HfTaSe2Te2 (#164) was studied in r2SCAN+rVV10, where its density equals 8.162 g/cm³, its mean distance to the nearest neighbour equals 2.730 Å, its lattice constant a equals 3.723 Å, its lattice constant c equals 13.09 Å and its mean distance from the Ta site to its 6 nearest neighbours equals 2.794 Å.
Within PBEsol, Er4PSb3 (#65) is found to have a density of 8.216 g/cm³, a mean distance to the nearest neighbour of 2.927 Å, a lattice constant a of 8.702 Å, a lattice constant b of 12.01 Å, a lattice constant c of 4.121 Å and a mean distance from the Er site to its 6 nearest neighbours of 3.002 Å.
Within r2SCAN, TaTiMo2P4 (Amm2) is found to have a density of 7.560 g/cm³, a mean distance to the nearest neighbour of 2.469 Å, a lattice constant a of 3.255 Å, a lattice constant b of 6.479 Å, a lattice constant c of 11.34 Å and a mean distance from the Ti site to its 6 nearest neighbours of 2.489 Å.
Within r2SCAN, Mg2Si2P3Bi (#5) is found to have a density of 3.629 g/cm³, a mean distance to the nearest neighbour of 2.374 Å, a lattice constant a of 11.97 Å, a lattice constant b of 5.852 Å, a lattice constant c of 6.018 Å and a β of the conventional cell of 118.0 °.
Within r2SCAN, K2GeF2Cl4 (#139) is found to have a density of 2.624 g/cm³, a mean distance to the nearest neighbour of 2.354 Å, a lattice constant a of 6.875 Å, a lattice constant c of 8.852 Å and a mean distance from the K site to its 12 nearest neighbours of 3.347 Å.
BaAgGa (P4/nmm) was studied in r2SCAN, where its density equals 6.045 g/cm³, its mean distance to the nearest neighbour equals 2.962 Å, its lattice constant a equals 4.659 Å, its lattice constant c equals 7.972 Å and its mean distance from the Ga site to its 4 nearest neighbours equals 2.716 Å.
LHO (La2Hf2O7) (#12) was studied in r2SCAN, where its density equals 6.244 g/cm³, its mean distance to the nearest neighbour equals 2.045 Å, its lattice constant a equals 7.124 Å, its lattice constant b equals 10.09 Å, its lattice constant c equals 5.624 Å and its β of the conventional cell equals 100.8 °. Experiment gives La2Hf2O7 (pyrochlore, Fd-3m) a density of 7.84 g/cm³.
Ag2In2Zr2Te3Se3 (#6) was studied in r2SCAN, where its density equals 6.092 g/cm³, its mean distance to the nearest neighbour equals 2.810 Å, its lattice constant a equals 8.952 Å, its lattice constant b equals 4.098 Å, its lattice constant c equals 9.700 Å and its β of the conventional cell equals 107.2 °.